First-principles data

| crystal | symmetry | system | functional | remark | surface energy [J/m²] |
|---|---|---|---|---|---|
| (100) BaAu2GaGe surface | P4/nmm, tetragonal | 4.6 Å thin film | PET-OMat-S (machine-learned potential) | - | 0.53 |
| (100) BaCaCdAsBi surface | Cmc2_1, orthorhombic | 9.1 Å thin film | PET-OMAD-S (machine-learned potential) | - | 0.63 |
| (110) Heusler TiPd2Al surface | - | 19.7 Å thin film | SOGGA | doubtful: it includes the strain energy of another functional's geometry | 1.78 |
| MgZn4Se4Te | Imm2 | (100) surface, 8.2 Å film | r2SCAN+D4 | doubtful: it includes the strain energy of another functional's geometry | 0.49 |